Mg2C3 in C2/m, +2.4% uniaxial strain along [001] by r2SCAN+D4 → volume 11 Å³ per atom